According to r2SCAN, the (11-20) surface plane of NiRu (space group R-3m) (slab thickness = 5.2 Å) has a nearest-neighbor distance averaged over all atoms of 2.453 angstrom, a slab thickness d between the centres of the outermost atoms of 3.591 angstrom and a minimum distance between any two atoms of 2.449 angstrom.